Formula & Symmetry & Case & Theory & Remark & Result & experimental value \\
\hline
wurtzite InN(11-20) slab & P63mc & 3.6 Å thick film & DFT (PBE) & - & electron affinity (EA) 4.39 eV & InN (P63mc): electron affinity = 5.7 eV \\
hexagonal NbSiC2(11-20) slab & P63mc & 4.8 Å thick film & DFT (PBE) & doubtful: it includes the strain energy of another functional's geometry & surface energy 1.70 J m⁻² & - \\
nitratine (NaNO3) & - & substitutional Zn on the Na site, 1/8 substitution & DFT (r2SCAN) & - & ΔE_sub 3.09 eV & - \\
rhombohedral InGaO3 & R-3 & - & DFT (PBE) & - & unit-cell parameter a 5.298 Å; c 14.30 Å; crystal density 6.666 g/cm^3; ⟨d_NN⟩ 2.010 Å; smallest interatomic separation 1.980 Å & - \\
triclinic Ru3Ga4 & P-1 & substitutional Hg on the Ga site (6-fold site), 1-in-20 doping, with -0.5% equibiaxial strain parallel to (100) & MACE-MPA-0 (machine-learned potential) & - & ΔE_sub 1.00 eV & - \\
3R-MoS2 & R3m & sheet, 3 layers & HSE06@PBE & - & theoretical bandgap 1.62 eV & - \\
Cd2MgZnTe4 & I-4 & - & DFT (PBE) & - & average volume per atom 34.0 Å3/atom & - \\
Pt3SSe5 & - & substitutional N on the S site in a sheet, 1/4 substitution & DFT (PBEsol) & - & unit-cell parameter a 6.324 Å; out-of-plane distance between the outermost atoms 2.758 Å; average distance from the impurity site to the 3 nearest atoms 2.087 Å; relative variation of the area per atom -1.074 % & - \\